Simulation summary

Y2CuO4 (I4/mmm) was studied in r2SCAN shifted to the HSE06 gap, where its n⊥c (λ = 589 nm) equals 2.54 and its index of refraction along c at a wavelength of 589 nm equals 1.92. Within r2SCAN shifted to the HSE06 gap, SrCu(HF2)F4 (P-1) is found to have a RI at 589 nm (vibration direction 48° from a) of 1.41, a RI at 589 nm (21° from the c axis) of 1.67 and a refractive index at 589 nm in a direction 25° from the b axis of 1.69. CoV2O6 (C2/c) was studied in r2SCAN+U shifted to the HSE06 gap, where its index of refraction along c at a wavelength of 589 nm equals 2.17, its refractive index along a* (λ = 589 nm) equals 2.34 and its RI at 589 nm (along b) equals 2.35. RaAlH5 (Pna21) was studied in r2SCAN shifted to the HSE06 gap, where its a-axis refractive index at 589 nm equals 2.07, its RI at 589 nm (along b) equals 2.07 and its index of refraction along c at a wavelength of 589 nm equals 2.08.